Calculated properties

| Formula | System | Functional | Remark | Etch product desorption energy [eV] |
|---|---|---|---|---|
| chlorine-terminated m-HfO$_{2}$($\bar{1}$11) with a Cl surface density of 9.2 nm⁻² | reaction Hf(PEt3)* + 4 Cl* → Hf vacancy + HfCl4(PEt3)(g) at a top Hf atom (originally bonded to 4 O and 3 Cl), periodic surface cell, 1.31 nm² in area | HSE06-D3(BJ)//r2SCAN+rVV10 | not checked against measurements; a state may be metastable; includes the strain of a crowded layer; may include a rearrangement of the surface | 2.25 |
| β-ZrF$_{4}$(100) surface | reaction Zr(NH2)4* → Zr vacancy + Zr(NH2)4(g) at a top Zr atom (originally bonded to 6 F), periodic surface cell, 1.54 nm² in area | ωB97M-V//r2SCAN+rVV10 | not checked against measurements; a state may be metastable | 4.64 |
| amorphous AlF3 | reaction Al(NMe2)3* → Al vacancy + Al(NMe2)3(g) at a top Al atom (originally bonded to 5 F), 1.39 nm² cell | r2SCAN+rVV10 | not checked against measurements; one site of one small amorphous model | 4.30 |
| surface-fluorinated α-Al$_{2}$O$_{3}$(0001), 10.2 F nm⁻² | reaction Al(HCOO)* + 2 F* → Al vacancy + AlF2(HCOO)(g) at a top Al atom (originally bonded to 3 F and 3 O), 1.37 nm² cell of a rebuilt version of the surface | r2SCAN+rVV10 | not checked against measurements; the starting site has a lower form; the surface has many rebuilt forms, and lower ones may exist | 5.25 |
| clean (010)-oriented β-Ga$_{2}$O$_{3}$ slab | reaction Ga(Me2amd)3* + 3 H* (on O) → Ga vacancy holding 3 H + Ga(Me2amd)3(g) (Me2amd = N,N'-dimethylacetamidinate) at a top Ga atom (originally bonded to 3 O), periodic surface cell, 1.37 nm² in area | RPBE//r2SCAN+rVV10 | not checked against measurements; a state may be metastable; crowded by its periodic images; the surface is metastable, as it has a lower form | 0.78 |
| CoCl$_{2}$(10$\bar{1}$4) | reaction Co(NMe3)2* + 2 Cl* → Co vacancy + CoCl2(NMe3)2(g) at a top Co atom (originally bonded to 5 Cl), periodic surface cell, 1.49 nm² in area | RPBE//r2SCAN+rVV10 | not checked against measurements | -0.89 |